{"formula": "MgPb4Se5", "sg": "C2/m", "case": "neutral Se vacancy (site 3 of 3), 30-atom cell", "xc": "HSE06", "calculated largest spacing between adjacent energy levels near the Fermi level [eV]": 0.433, "calculated energy gap between occupied and unoccupied states [eV]": 0.430}
{"formula": "MnSnIn4S8", "sg": "R3m", "case": "neutral S vacancy (next to 4 In), 28-atom cell", "xc": "LDA", "remark": "not the ground state", "N(E) within ~0.4 eV of E_F [states/eV per atom]": 0.268, "near-E_F spin polarization [%]": -58.05, "total spin magnetic moment of the cell [Bohr magnetons]": 2.336, "largest atomic spin magnetic moment [Bohr magnetons]": 1.553}
{"formula": "MoV5Si2", "sg": "P-4m2", "case": "substitutional Zr on the vanadium site (site 1 of 2), site fraction 1/20", "xc": "r2SCAN", "unit-cell parameter a [angstrom]": 4.742, "length of lattice vector c [angstrom]": 4.760, "avg. dopant–NN distance (14 neighbors) [angstrom]": 2.815, "change in cell volume per atom [%]": 2.300}
{"formula": "Al3RhNb2", "sg": "P63/mmc", "case": "(10-10) face, thickness t = 9.0 Å", "xc": "HSE12", "calculated bandgap [eV]": 0.00}
{"formula": "β-NiAs2", "case": "(100) face, thickness t = 9.5 Å", "xc": "r2SCAN", "⟨d_NN⟩ [angstrom]": 2.293, "film thickness (nucleus to nucleus) [angstrom]": 8.889, "smallest interatomic separation [angstrom]": 2.243}
{"formula": "CdZnO2", "sg": "Pna21", "case": "(010) surface, 10.3 Å film", "xc": "HSEsol", "remark": "doubtful: it includes the strain energy of another functional's geometry", "surface energy [J/m²]": 0.98}
{"formula": "La2AgCu3As4", "sg": "P-4m2", "xc": "HISS", "N(E) within ~0.4 eV of E_F [states/eV per atom]": 0.117}
{"formula": "Na3LiNpO5", "sg": "Cm", "xc": "HISS", "remark": "doubtful", "electron band mass [m_0]": 3.58}
{"formula": "TiLiSi2O6 pyroxene", "case": "(001) face, thickness t = 7.4 Å", "xc": "r²SCAN+D3(BJ)", "IP [eV]": 4.70}
{"formula": "SnPdSe4", "sg": "P2/m", "case": "ultrathin sheet, 1 monolayer", "xc": "PBEsol+DMFT", "largest persistent d-electron local moment in the paramagnet [Bohr magnetons]": 0.000, "largest equal-time local magnetic moment of any d shell [Bohr magnetons]": 0.962}
{"formula": "Ni3PdFe", "sg": "P-1", "xc": "r2SCAN", "unit-cell parameter a [angstrom]": 4.412, "unit-cell edge length b [angstrom]": 5.175, "length of lattice vector c [angstrom]": 5.645, "D_calc [g/cm³]": 9.526, "⟨d_NN⟩ [angstrom]": 2.466, "average distance from Ni to its 12 nearest neighbors [angstrom]": 2.551}
{"formula": "ZrHf3Ba6O14", "sg": "Amm2", "xc": "r2SCAN", "remark": "doubtful", "hole effective mass (harmonic mean over directions) [m_0]": 1.467}